First-principles data

formula	case	functional	remark	ω_harm [cm-1]
a-SiO2 surface at a coverage of 4.1 OH/nm²	band of the O-H stretch of hydrogen-bonded OH bonded to Si (the lower in wavenumber of 2 such; one mode per cell) at the reacting site after the step (O)2Hf(NEtMe)2* + H2O → (O)2Hf(NEtMe)(OH)* + HNEtMe (earlier: Hf(NEtMe)4 binds at O-H and loses NEtMe as HNEtMe, then the grafted group loses NEtMe as HNEtMe to another O-H), 1.5 nm² per periodic cell	rev-vdW-DF2	such values missed their lab check in r2SCAN+rVV10; one small patch, and a learned potential made the glass; the product may have lower forms	3188